Computed values

We ran DFT-r2SCAN on the (100) surface of Ba5Bi3O (I4/mcm) (remark: on (100), C next to Ba, H to Bi) and found that its DFT-r2SCAN energy of side-by-side CH4 dissociation products is 0.91 eV.